V_O + F near the interface of a-Al₂O₃ on a-InGaZn₄O₇, within non-crystalline Al₂O₃, 1.9 Å from interface no. 1; r²SCAN (remark: one site in one model; shallow levels aren't counted); q for E_VBM ≤ EF ≤ E_CBM in a-InGaZn₄O₇: 1 e